First-principles data

With HSE06 ΔSCF on r2SCAN+rVV10 geometries, we obtain for a surface Hf atom (bonded to 6 O, and to F of the adsorbate; 1.1 Å below the adsorbate-free surface's top heavy atom; one of 2 alike) beside intact adsorbed MoF6 on clean (-111)-oriented monoclinic HfO2 surface (coverage 0.76 per nm²) (remark: its lab check passed, but had no case like this; its calibration, in a metal, may not carry over; at best metastable, as a reacted form is lower; less sure for a transition metal in a compound) a Hf 4f7/2 binding energy (referenced to the vacuum level of the adsorbate-free surface, calibrated to one measured line) of 21.83 eV.